Computed values

| Crystal | Symmetry | System | Theory | Remark | Result |
|---|---|---|---|---|---|
| Nb2W3Cr4 | P-3m1 | - | HSE12s | doubtful | average DOS within approximately ±0.2 eV of the Fermi level 0.251 states/eV per atom |
| Cd3ZnSe3Te | Cm, no. 8 | uniaxial strain ε = -1.5% along [100] | HSE06 | - | unit-cell edge length a 15.83 Å; unit cell dimension b 4.345 Å; unit cell dimension c 7.528 Å; density 5.526 g/cc; nearest-neighbor distance averaged over all atoms 2.593 Å; shortest Te–neighbor distance in the first coordination shell 2.651 Å |
| Mn3CdN | Pm-3m, no. 221 | - | MS2 | not the ground state | V/N 12.9 Å^3/atom |
| InGaB2P3Sb | Cm, no. 8 | same cell size and shape as InGaB2As3Sb | r2SCAN | - | nearest-neighbor distance averaged over all atoms 2.196 Å; first-shell ⟨d⟩ at the P site 2.235 Å |